Simulation summary

Crystal & Method & Remark & Work of separation W_sep [J/m²] \\
\hline
cubic NaCl (100) with an orthorhombic Cu2SnTe3 (010) overlayer & r2SCAN+rVV10 & this method failed a lab check: work of separation & 0.168 \\